First-principles data

- MnSb (manganese antimonide) in No. 194: r²SCAN electronic DOS in a window of about ±0.4 eV centered on the Fermi energy 0.426 states/eV per atom, near-EF spin polarization 4.66 %, largest local magnetic moment (spin contribution) 3.367 Bohr magnetons; vs measured: ordered moment 3.3 μB (powder, for Mn, 293 K, form factor extrapolated to H = 0, neutron diffraction)
- LuSc in P-6m2: PBEsol electronic DOS in a window of about ±0.4 eV centered on the Fermi energy 1.610 states/eV per atom
- Y3SiGeF in Pmm2, 1 + 1 superlattice: SCAN electronic DOS in a window of about ±0.4 eV centered on the Fermi energy 0.608 states/eV per atom
- ordered Ba0.5Sr0.5PtAs in No. 187, 4/4 superlattice: PBE (remark: doubtful: differences from other cells or methods may come from unequal k-meshes, smearings or other settings) electronic DOS in a window of about ±0.4 eV centered on the Fermi energy 0.560 states/eV per atom
- La2O2Sb in No. 139: PBEsol (remark: doubtful) electronic DOS in a window of about ±0.4 eV centered on the Fermi energy 0.177 states/eV per atom
- CoNiGe4 (cobalt nickel germanide) in No. 166: r²SCAN electronic DOS in a window of about ±0.4 eV centered on the Fermi energy 0.309 states/eV per atom
- ordered Cd0.5Hg0.5As2 in No. 22, 1/1 superlattice: r²SCAN electronic DOS in a window of about ±0.4 eV centered on the Fermi energy 0.084 states/eV per atom
- Y2Ag2MgSn intermetallic in No. 156, 2/2 superlattice: PBE electronic DOS in a window of about ±0.4 eV centered on the Fermi energy 0.713 states/eV per atom
- W: MS2 electronic DOS in a window of about ±0.4 eV centered on the Fermi energy 0.464 states/eV per atom
- Li4GaBSb2 in R-3m, 1 + 1 superlattice: r²SCAN electronic DOS in a window of about ±0.4 eV centered on the Fermi energy 0.159 states/eV per atom
- MoS2SeTeV in No. 156, 1/1 superlattice: LAK electronic DOS in a window of about ±0.4 eV centered on the Fermi energy 0.250 states/eV per atom, near-EF spin polarization -25.21 %, largest local magnetic moment (spin contribution) 1.028 Bohr magnetons
- D0a NbNi3: WC electronic DOS in a window of about ±0.4 eV centered on the Fermi energy 0.695 states/eV per atom
- Fe4Co2AgAu in Pmmm, 1 + 1 superlattice: LDA electronic DOS in a window of about ±0.4 eV centered on the Fermi energy 0.933 states/eV per atom, near-EF spin polarization -49.31 %, largest local magnetic moment (spin contribution) 2.570 Bohr magnetons
- ordered Mo0.5W0.5B2 in No. 187, 2/2 superlattice: r²SCAN electronic DOS in a window of about ±0.4 eV centered on the Fermi energy 0.246 states/eV per atom
- Ti2CuRuNi2Al2 in P4mm, 2 + 2 superlattice: PBE electronic DOS in a window of about ±0.4 eV centered on the Fermi energy 0.626 states/eV per atom, near-EF spin polarization 2.97 %, largest local magnetic moment (spin contribution) 0.191 Bohr magnetons
- FeCoPdNi intermetallic in No. 47: PBEsol electronic DOS in a window of about ±0.4 eV centered on the Fermi energy 0.809 states/eV per atom, near-EF spin polarization -56.45 %, largest local magnetic moment (spin contribution) 2.850 Bohr magnetons
- CaIn2 intermetallic in No. 227: r²SCAN+rVV10 electronic DOS in a window of about ±0.4 eV centered on the Fermi energy 0.448 states/eV per atom
- CeCu2P4YZn2 in No. 6, 1/1 superlattice: PBE electronic DOS in a window of about ±0.4 eV centered on the Fermi energy 0.494 states/eV per atom, near-EF spin polarization 72.61 %, largest local magnetic moment (spin contribution) 0.767 Bohr magnetons
- half-Heusler BiLuPt: PBE electronic DOS in a window of about ±0.4 eV centered on the Fermi energy 0.105 states/eV per atom
- ScVAl2Sb2 (scandium vanadium aluminum antimonide) in No. 22: PBEsol electronic DOS in a window of about ±0.4 eV centered on the Fermi energy 0.602 states/eV per atom
- CoIr intermetallic in No. 166, 1/1 superlattice: PBE (remark: not the ground state) electronic DOS in a window of about ±0.4 eV centered on the Fermi energy 1.390 states/eV per atom, near-EF spin polarization -16.77 %, largest local magnetic moment (spin contribution) 1.533 Bohr magnetons, ħω_p (directional average) 7.684 eV, ħω_p,ab 7.919 eV, Drude ħω_p (c-axis component) 7.192 eV
- HfMoCN in P3m1, 3 + 3 superlattice: LDA electronic DOS in a window of about ±0.4 eV centered on the Fermi energy 0.591 states/eV per atom
- L10 FeNi in No. 123: LDA (VWN) electronic DOS in a window of about ±0.4 eV centered on the Fermi energy 0.886 states/eV per atom, near-EF spin polarization -32.51 %, largest local magnetic moment (spin contribution) 2.578 Bohr magnetons; vs measured: Fe0.5Ni0.5 (alloy, Fm-3m): ordered moment 2.6 μB (for Fe, neutron diffraction and magnetometry)
- B1 NZr: PBE electronic DOS in a window of about ±0.4 eV centered on the Fermi energy 0.334 states/eV per atom